DFT results

YPtBi in F-43m (+1% uniaxial strain along [111]) was studied in optB88-vdW, where its lowest q = 0 optical phonon frequency ν_opt (minus sign if imaginary) equals 111.5 cm^-1.
orthorhombic Cd2OFCl in #67 (at the lattice parameters of Pb2OFCl) was studied in HSE06@PBE, where its calculated energy gap equals 2.35 eV.